| Crystal | Symmetry | Functional | Largest atomic moment [μB] | Magnetisation [T] | Lead of parallel spins over the best other order [meV per magnetic atom] |
|---|---|---|---|---|---|
| Cu2P2O7 | P-1 | r2SCAN+rVV10 | 0.71 | 0.00 | -15 |
| RhF2 | P21/c | r2SCAN | 0.71 | 0.00 | -9 |